{"compound": "monoclinic titanium trisulfide", "space_group": "P21/m", "system": "nanosheet, 3 layers thick", "method": "hybrid DFT (HSE06)", "remark": "doubtful: the run may have ended in a false, metastable or unconverged electronic or spin state", "electron affinity (EA) [eV]": 4.77}
{"compound": "trigonal Nb4Se7Te", "space_group": "P3m1", "system": "substitutional tantalum impurity at the niobium site (TaNb) (site 4 of 4), 1 out of 12", "method": "DFT (LDA)", "remark": "doubtful: it includes the strain energy of another functional's geometry", "substitution energy E_sub [eV]": 0.15}
{"compound": "orthorhombic AlGa4Sb5", "space_group": "Imm2", "method": "PET-OMat-S (machine-learned potential)", "ΔH_f [eV per atom]": -0.14}
{"compound": "tetragonal Al2BLaRu2", "space_group": "P4/mmm", "system": "substitutional copper impurity at the ruthenium site (CuRu), 1 out of 8", "method": "DFT-PBEsol", "mean density of states in a window of roughly ±0.4 eV centred on E_F [states/eV per atom]": 0.472}